Simulation summary

[r2SCAN+rVV10] wurtzite GaN alloyed with Be and Si at 8.33% and 8.33% of the cation sites, respectively, stress-free, one quasi-random Ga40Be4Si4N48 cell: average bond length of Be = 1.802 Å